DFT results

## monoclinic Ge5 Si4 Sn3 (Cm, No. 8), neutral Va_Si (next to 3 Ge and 1 Si), 36-atom simulation cell, with respect to the elemental phases
MACE-MPA-0 (machine-learned potential) results
remark: doubtful
formation energy E_f: 0.70 eV

## tetragonal Ag1 Al4 Ti5 (P4/mmm, No. 123), neutral Va_Ag, 40-atom simulation cell, with respect to the elemental phases
MACE-MPA-0 (machine-learned potential) results
formation energy E_f: 1.48 eV

## hexagonal As3 Sn3 Y10 (P-62m, No. 189), neutral Sn_As, 32-atom simulation cell, with respect to the elemental phases
GGA-PBEsol results
formation energy E_f: 0.80 eV

## rhombohedral As5 Ga8 P3 (R3m, No. 160), neutral O_i, 48-atom simulation cell, with respect to the elemental phases
HSE06 results
remark: doubtful: it includes the strain energy of another functional's geometry
formation energy E_f: -1.37 eV

## Zr6FeBi2 (P31m), neutral Zr vacancy (14-fold site), 27-atom cell, from the pure elements
GGA-PBEsol results
formation energy E_f: 2.95 eV

## trigonal Mo1 S2 Se1 Te1 W1 (P3m1, No. 156), neutral Va_Te (site 2 of 2), 36-atom simulation cell, with respect to the elemental phases
rVV10 results
formation energy E_f: 1.26 eV

## Hf2Zr4TiN7 (Cm), neutral N vacancy (site 6 of 7), 42-atom cell, from the pure elements
BEEF-vdW results
remark: doubtful: it includes the strain energy of another functional's geometry
formation energy E_f: 3.19 eV

## orthorhombic Cl1 I2 Ti1 (Cmcm, No. 63), neutral Va_Ti, 32-atom simulation cell, with respect to the elemental phases
r2SCAN+D3(BJ) results
formation energy E_f: 2.78 eV

## monoclinic Bi1 Ga1 O3 (P2_1/c, No. 14), neutral Va_Ga, 40-atom simulation cell, with respect to the elemental phases
r²SCAN results
formation energy E_f: 7.58 eV

## tetragonal Cd1 S4 Yb2 (I4_1/amd, No. 141), neutral Va_Cd, 28-atom simulation cell, with respect to the elemental phases
GGA-PBEsol results
formation energy E_f: 3.55 eV

## cubic Cu1 Pd1 Sc2 (Fm-3m, No. 225), neutral O_i, 32-atom simulation cell, with respect to the elemental phases
MACE-MPA-0 (machine-learned potential) results
formation energy E_f: -3.87 eV

## tetragonal Ag1 Pt3 Zn2 (P4/mmm, No. 123), neutral Ag_Pt (next to 4 Pt and 8 Zn), 24-atom simulation cell, with respect to the elemental phases
PET-OMat-S (machine-learned potential) results
formation energy E_f: 0.74 eV